Simulation summary

| Formula | Symmetry | System | Method | Remark | Result |
|---|---|---|---|---|---|
| CHCHCHCHC* → CHCCHCHC* + H* on Ru(10-11) | - | - | optB88-vdW//rev-vdW-DF2 | not checked against measurements | ΔrE for separately adsorbed species -0.07 eV |
| fluorinated anatase TiO2(001), with 4.7 terminal F per nm² | - | etch step HBr(g) → Br (on 1 Ti) + H (on 1 O) (HBr splitting its H-Br bond, starting over Ti and O), surface unit cell of 1.28 nm² | r²SCAN+rVV10 | the saddle covers only a later part of the step | bromine-hydrogen distance in the transition-state geometry, for the bond that breaks 1.50 angstrom; minimum possible magnitude of the TS imaginary frequency 276 cm⁻¹ |
| a-InZnO (In:Zn = 2:1) | - | In atom (bonded to 5 O; 3.65 Å from the defect) at interstitial H (charge +1; as a hydroxyl; nearest metals Zn at 2.7 Å, In at 2.7 Å, In at 2.9 Å, Zn at 3.0 Å and In at 3.2 Å) | HSE06 on r²SCAN geometries | such values missed their lab check, which had only other elements; a learned potential made the glass | C_Q(¹¹⁵In) 221 MHz |
| F atom transfer from adsorbed SiCl3F to the Si-terminated Mo5Si3(110) surface, leaving SiCl3* | - | - | rev-vdW-DF2 | - | F-Si bond length in the transition state (breaking bond) 1.71 angstrom; transition-state imaginary-mode wavenumber with immobile slab atoms, sign dropped 75 cm⁻¹; q_Bader(ads) at the TS -0.35 e; ΔE_ZPE‡ for the forward reaction -0.03 eV |
| Sc-substituted wurtzite GaN (50% cation-site substitution) | - | (0001) thin film under -3% biaxial strain, one quasirandom Ga24Sc24N48 supercell | GGA-PBEsol | not checked against measurements | a 3.279 angstrom; c 5.322 angstrom |
| InGaZnO4 (amorphous, initially bare) after HCl adsorption to a surface coverage of 6.0 per square nanometer | - | removal of one surface atom as GaCl3(g), surface unit cell of 1.16 nm² | r²SCAN+rVV10 | not checked against measurements; a rebuilt layer, which a real surface needn't reach; an upper bound; one patch of a glass that a learned potential made | E_removal (easiest site found, any ligands from the surface) 3.61 eV |
| silicon-rich hydrogenated amorphous silicon nitride (SiN:H) with 13% H (modelled as Si52N56H16) | - | reaction Si-N + H2 → Si-H + H-N of one molecule with one Si-N bond, at one 1.79 Å bond picked for a low product, with the attacked Si bonded to 3 N and 1 Si, and the leaving N to 3 Si at angles of 111° and 128° to the bond | r²SCAN+rVV10 | this method missed its lab check on reaction energies; the glass is a bond-switching model | free energy change of the reaction at 25 °C with every gaseous species at 1 bar -0.12 eV; free energy change of the reaction at 400 °C with every gaseous species at 1 bar 0.40 eV; free energy change of the reaction at 900 °C with every gaseous species at 1 bar 1.09 eV |
| borophosphosilicate glass (BPSG) with 3 B and 2 P atoms per 14 Si atoms (Si28B6P4O75 cell) | - | reaction Si-O + H2O → Si-OH + H-O of one molecule with one Si-O bond, at a typical Si–O–Si linkage of 144°, breaking bond 1.61 Å, target Si bonded to 4 O, leaving O to 2 Si | PBE0-D3(BJ) on r²SCAN+rVV10 geometries | the glass is a bond-switching model | theoretical band gap Eg at Γ of the pristine host (no molecule present) 7.81 eV; theoretical reactant-state energy gap of the cell at the Gamma point (molecule alongside) 7.76 eV; theoretical transition-state band gap at Γ 7.80 eV; theoretical Γ-point band gap of the product supercell 7.79 eV |
| La2Si2O7 in non-crystalline form | - | reaction La-O + HF → La-F + H-O of one molecule with one La-O bond, site-averaged over 3 representative bonds | r²SCAN on r²SCAN+rVV10 geometries | the same calculation in r2SCAN+rVV10 missed its lab check on reaction energies; a learned potential made the glass; the search is unsure in glasses with a metal; many such bonds gave no path | energy of reaction from the separated gas molecule and glass, negative when energetically favored -0.57 eV |
| otherwise clean Ge(001)-(2×1) surface | - | reaction SiH2* → SiH* + H* (decomposition of an adsorbed fragment; the group's H moves to a surface Ge atom that is bonded to its site) bridging neighbouring atoms of two dimers in one row (Ge and Ge), surface cell area 2.56 nm² | rev-vdW-DF2//r²SCAN+rVV10 | r2SCAN+rVV10 missed its lab check on barriers | barrier height 1.06 eV; energy barrier of the reverse step 0.65 eV |
| the second intermediate in the aqueous cleavage of the Ge-Ge bond of GeH(GeH3)F-GeH3 (a cluster model of germanium) by HF | - | 3 further explicit waters, etchant at 1 mol/L, associative path; at this point: with the bond broken and a new group on the center | ωB97M-V/SMD//B3LYP-D4 | - | intrinsic atomic orbital (IAO) charge on the Ge center 1.14 e; q_IAO(leaving Ge) -0.38 e |
| amorphous SiO2 with one OH group to six Si (modelled as Si36O75H6) | - | reaction Si-O + HF → Si-F + H-O of one molecule with one Si-O bond, at one 1.62 Å bond picked as typical, with the attacked Si bonded to 4 O, and the leaving O to 2 Si at an angle of 142° to the bond, at the transition state | r²SCAN+rVV10 | the glass is a bond-switching model | Bader atomic charge Q of the attacked silicon centre 3.26 e; leaving O Bader charge -1.56 e; AIM charge on the fluorine atom from the reactant molecule -0.81 e; net Bader charge on the transferring H 0.69 e |
| pristine RuAl(110) | - | reacted SnCl4 (split into Cl2Sn (on Ru) and 2 × Cl (on Al and Ru)), θ = 1.00 nm⁻² | r²SCAN on r²SCAN+rVV10 geometries | other products may be lower | work function with the adsorbate present 5.23 eV |
| a-SiO2 (4.1 OH/nm²) | - | etch step (*O)3SiF + CF4(g) → (*O)2SiF2 + *OCF3 (CF4 breaking the Si-O back bond), attack on the 1.63 Å bond of the Si with pre-reaction bonds to F (1.56 Å) and O (1.61, 1.62, 1.63 Å), in a cell of 1.45 nm² | HSE06-D3(BJ)//r²SCAN+rVV10 with a ωB97M-V cluster correction | not checked against measurements; one patch of a glass that a learned potential made; one site of one small amorphous model; the surface is metastable, as it has a lower form | adsorption energy of the pre-reaction complex (negative if exothermic) -0.52 eV; reaction energy ΔEr (product relative to isolated reactants) -1.63 eV |
| (0001) surface of β-Si3N4 with 6.0 NH2 nm⁻² and 6.0 NH nm⁻² | - | etch step (*N)2(*NH)Si(NH2) + HF(g) → (*N)2SiF(NH2)···*NH2 (HF adding across the Si-N back bond (to *NH)), surface unit cell of 1.50 nm² | ωB97M-V//r²SCAN+rVV10 | not checked against measurements | adsorption energy of the unreacted molecule (negative = exothermic) -0.67 eV; ΔE from the separated reactants to the product 0.33 eV |
| (111) surface of silicon with one H atop every top-layer Si atom | - | etch step (*Si)GeH(OH)2 → *SiH + Ge(OH)2(g) (Ge(OH)2 leaving), surface unit cell of 1.15 nm² | ωB97M-V//r²SCAN+rVV10 with a CCSD(T) cluster correction | not checked against measurements | energy change of the surface reaction up to the adsorbed products, without desorption 0.47 eV |
| isolated neutral Kr–Pd atom pair | - | ΔE = E_pair − ΣE_atom, lowest electronic state identified | scalar-relativistic LDA | not checked against measurements | pair interaction energy at an interatomic distance of 2.2 Å -0.522 eV; pair interaction energy at an interatomic distance of 2.4 Å -0.704 eV |
| bare Pt(111) | - | reaction Hf(NMe2)4 → Hf(NMe2)3* + NMe2* (Hf(NMe2)4 = tetrakis(dimethylamido)hafnium) at a full inhibitor layer of 3-hexyne (bound by hexyne → C6H9* + ½ H2; 3.0 per nm²), less one molecule per cell,, 1.67 nm² cell, gas at 10 Pa | transition-state theory on rev-vdW-DF2//r²SCAN+rVV10 | not checked against measurements; an unconfirmed saddle; with estimated vibrations | log10 of the rate constant from the adsorbed state in s⁻¹ at 250 °C -10.0 |
| amorphous In-Ga-Zn-O (In:Ga:Zn = 3:1:2) | - | H atom (neighbours In at 1.88 Å (which has 5 O), In at 2.05 Å (4 O); nearest O at 2.56 and 2.57 Å) at an O vacancy holding two H (charge 0; as two H on metals; the missing O was bonded to 2 In and 1 Ga; nearest metals Ga at 1.8 Å, In at 2.1 Å, In at 2.4 Å, Ga at 3.4 Å and Zn at 3.5 Å) | r²SCAN | such values missed their lab check, which had only other elements; a learned potential made the glass | NQCC C_Q for ²H 0.036 MHz; asymmetry parameter of the nuclear quadrupole interaction 0.61 |
| t-phase HfO2 (P42/nmc) with 6.25% Mg (cation-site basis) and 3.12% compensating O vacancies (O-site basis) | - | 0 GPa, Hf30Mg2O62 quasirandom supercell, single configuration | GGA-PBEsol | not checked against measurements; the tetragonal cell is distorted, and is tetragonal only on average | mean electronic dielectric constant 4.99 |
| amorphous In-Ga-Zn-O (In:Ga:Zn = 1:3:6) | - | O atom (bonded to 4 Zn; 3.86 Å from the defect) at interstitial H (charge -1; as a hydroxyl; nearest metals Zn at 2.4 Å, Zn at 2.4 Å, In at 2.6 Å, Zn at 2.7 Å and Zn at 2.7 Å) | HSE06 on r²SCAN geometries | such values missed their lab check; a learned potential made the glass; metals trap two of the electrons, and in HSE06 such forms are almost never as stable as charge +1 | ¹⁷O quadrupole coupling constant (C_Q) 2.98 MHz |
| polar orthorhombic (Pca21) ZrO2 with Sc on 6.25% of the cation sites and compensating vacancies on 1.56% of the O sites | - | (111) film at -3% biaxial strain, one quasi-random Zr30Sc2O63 cell | GGA-PBEsol | not checked against measurements | a 5.176 angstrom; b 4.997 angstrom; c 5.046 angstrom |
| cubic rhodium aluminide | Pm-3m | Ni-on-Al substitution | RPBE | it's magnetic in only some functionals | μ_Ni of the defect atom (local, > 0 if aligned with the cell moment) 0.00 μB |
| dissociative ionization of gaseous SiHF2I into SiHF2 + I⁺ + 2 e⁻ by electron impact | - | - | CCSD(T)//ωB97X-D3(BJ) | not checked against measurements | Eth (thermochemical, 0 K) 13.58 eV |